{"compound": "Na2YAsO4", "space_group": "No. 10", "method": "HSE06", "remark": "doubtful: it includes the strain energy of another functional's geometry", "heat of formation [eV/atom]": -1.99}
{"compound": "NaAg2PCl6", "space_group": "No. 146", "method": "r²SCAN+D3(BJ)", "heat of formation [eV/atom]": -0.90}
{"compound": "C12H4Sb2Se2", "space_group": "No. 2", "method": "rVV10", "heat of formation [eV/atom]": 0.38}
{"compound": "intermetallic Mn2Fe3Pt2Ni3", "space_group": "No. 123", "method": "r2SCAN", "remark": "not the ground state; doubtful: it includes the strain energy of another functional's geometry", "heat of formation [eV/atom]": -0.22}
{"compound": "Mg2Hg2SSe3", "space_group": "No. 156", "method": "LDA", "heat of formation [eV/atom]": -0.75}
{"compound": "intermetallic ZnNi5", "space_group": "No. 65", "method": "PBEsol", "heat of formation [eV/atom]": -0.08}
{"compound": "intermetallic Ti4RuAu", "space_group": "No. 123", "method": "SCAN", "remark": "doubtful: it includes the strain energy of another functional's geometry", "heat of formation [eV/atom]": -0.56}
{"compound": "C17H15PO4", "space_group": "P1", "method": "r²SCAN+D3(BJ)-ATM", "remark": "doubtful: the cell isn't fully relaxed", "heat of formation [eV/atom]": -0.27}